HSE06 predicts that a (110) slab of MnFeO4B (space group No. 62) (terminated by a half layer of O over O, from the bulk band edges) has a CBM depth below vacuum of 3.66 eV.
r2SCAN with HSE06 band edges predicts that N on P's site in BaP10 (space group Cmc21) (site 4a at 0 0.19 0.58, in the growth that favours it most) has a formation energy at the VBM for charge state +2 of 1.90 eV, a formation energy at the VBM for charge state +1 of 1.46 eV, a formation energy at the VBM for charge state 0 of 1.25 eV and a formation energy at the VBM for charge state -2 of 5.95 eV.
r2SCAN+rVV10 predicts that a (001) slab of TaBaRbS4 (space group No. 62) (terminated by Ba over 2 S) has an isotropic surface stress f (tensile positive) of 0.0 N/m.
r2SCAN with HSE06 band edges gives Cl on O's site in MgP2O6 (space group C2/c) (site 8f at 0.03 0.38 0.4, in the growth that favours it most) a defect formation energy with E_F halfway between the VBM and CBM of 1.94 eV.
r2SCAN with HSE06 band edges predicts that C on N's site in SrMg3SiN4 (space group I41/a) (site 16f at 0.05 0.08 0.2, in the growth that favours it most) has a formation energy at the VBM for charge state +1 of 0.79 eV, a formation energy at the VBM for charge state 0 of 1.77 eV and a formation energy at the VBM for charge state -1 of 3.37 eV.
r2SCAN+rVV10 predicts that a (101) slab of ZrSrSe3 (space group No. 62) (terminated by Se over Sr) has a calculated surface bandgap E_g of 0.39 eV.
HSE06 predicts that interstitial H in Cu2HfSe3 (space group C2/m) has an ε(+/-) − E_v of 0.92 eV and an E_c − ε(+/-) of 0.35 eV.
r2SCAN with HSE06 band edges gives substitutional Ge on the Sb site (Ge_Sb) in Pt4ZrHf2Sb4 (space group No. 121) (4e (0, 0, 0.27)) an ε(0/-) − E_v of 0.02 eV and an E_c − ε(0/-) of 1.45 eV.
r2SCAN+rVV10 gives alpha-SnO a formation energy from the elements of -1.43 eV per atom. When it is measured, the formation enthalpy is -68.4 kcal/mol (single crystal, 298 K).
r2SCAN+rVV10 with HSE06 band edges predicts that a H interstitial defect (H_i) in ordered CdTe0.5Se0.5 (space group No. 122) has an ε(+/-) − E_v of 1.25 eV and an E_c − ε(+/-) of 0.22 eV.
HSE06 predicts that a (110) slab of ordered Ba0.5Ca0.5Ga2O4 (space group No. 44) (terminated by O over GaO, from the bulk band edges) has a CBM depth below vacuum of 3.09 eV.
r2SCAN predicts that a neutral Na vacancy in NaMgH3 (space group Pnma) (Na-rich) has an E_form of 3.29 eV.